Compound	Symmetry	Case	Theory	Remark	Result	measured
Fe₅CoAl₆	Cmmm, orthorhombic	-	WC	-	average DOS within approximately ±0.4 eV of the Fermi level 0.892 states/eV per atom; spin polarisation in the vicinity of the Fermi level -40.78 %; maximum atom-resolved spin moment 1.555 Bohr magnetons	-
Ag₂CuSbTe₄	I4̄2m, tetragonal	Mg_Cu, 1 in every 5 substituted	GGA-PBEsol	-	average DOS within approximately ±0.4 eV of the Fermi level 0.444 states/eV per atom	-
Nb5Cu4Si4	I4/m	Ge substituting for Si, 1 in 12	r²SCAN	-	average DOS within approximately ±0.4 eV of the Fermi level 0.316 states/eV per atom	-
Au₃Ag₇In₂	P2/m, monoclinic	-	r²SCAN+SOC	-	average DOS within approximately ±0.4 eV of the Fermi level 0.301 states/eV per atom	-
MnAl₅	P2₁/m, monoclinic	-	MS-PBEl	-	average DOS within approximately ±0.4 eV of the Fermi level 0.482 states/eV per atom	-
Hf₂ZrNi₂Si₃	C2/m, monoclinic	-	HSE	-	average DOS within approximately ±0.4 eV of the Fermi level 0.362 states/eV per atom	-
xifengite (Fe₅Si₃)	-	-	r²SCAN	-	average DOS within approximately ±0.4 eV of the Fermi level 0.707 states/eV per atom; spin polarisation in the vicinity of the Fermi level -61.78 %; maximum atom-resolved spin moment 2.292 Bohr magnetons	ordered moment 1.55 μB (Mn5Si3 type, for Fe, other of two inequivalent Fe sites)
TaMo3C2N2	P-6m2	B substituting for C, 1 in 8	r²SCAN+SOC	-	average DOS within approximately ±0.4 eV of the Fermi level 0.261 states/eV per atom	-
Pd₁₂AuBi₃	P4/mmm, tetragonal	-	GGA-PBEsol	-	average DOS within approximately ±0.4 eV of the Fermi level 0.538 states/eV per atom	-
hexagonal Mn₃Sn	P6₃/mmc, hexagonal	Zn_Sn, 1 in every 6 substituted	GGA-PBEsol	-	average DOS within approximately ±0.4 eV of the Fermi level 1.332 states/eV per atom; spin polarisation in the vicinity of the Fermi level 35.89 %; M_tot per cell 28.16 Bohr magnetons; maximum atom-resolved spin moment 1.681 Bohr magnetons	-
Au₁₂CuIn₃	Amm2, orthorhombic	neutral V_In (site 2 of 2), calculated in a cell of 32 atoms	HSE	-	average DOS within approximately ±0.4 eV of the Fermi level 0.262 states/eV per atom	-
paramelaconite (Cu₄O₃)	-	N_O (site 1 of 2), 16.7% N-doped	GGA-PBEsol	-	average DOS within approximately ±0.4 eV of the Fermi level 0.394 states/eV per atom; M_tot per cell 0.000 Bohr magnetons; maximum atom-resolved spin moment 0.000 Bohr magnetons	-
W₅MoN₆	P3m1, trigonal	Ta_W (site 5 of 5), 1 in every 20 substituted	r²SCAN	-	average DOS within approximately ±0.4 eV of the Fermi level 0.642 states/eV per atom	-
Ni₇Ge₄	P6̄m2, hexagonal	-	HSE	-	average DOS within approximately ±0.4 eV of the Fermi level 0.383 states/eV per atom	-
Pt₄PdCu₄	I4/mmm, tetragonal	-	r²SCAN+D3(BJ)-ATM+SOC	-	average DOS within approximately ±0.4 eV of the Fermi level 0.695 states/eV per atom	-
Sr3SbO6	R-3	Ba substituting for Sr (site 1 of 2), 1 in 12	r²SCAN+SOC	doubtful: the average over energy may be far from the value at the Fermi level itself, and can even change the other way	average DOS within approximately ±0.4 eV of the Fermi level 0.814 states/eV per atom	-